Computed values

1. orthorhombic BaSn$_2$O$_3$ in Imma, (001) surface plane, t$_{film}$ = 15.4 Å: LAK calculated E$_g$ 1.3 eV